{"formula": "CdSnBi2", "sg": "Fm-3m", "xc": "PBEsol", "energy of formation [eV per atom]": 0.08}
{"formula": "CsRbVF2Br4", "sg": "I-4m2", "xc": "WC", "remark": "doubtful: it includes the strain energy of another functional's geometry", "energy of formation [eV per atom]": -1.93}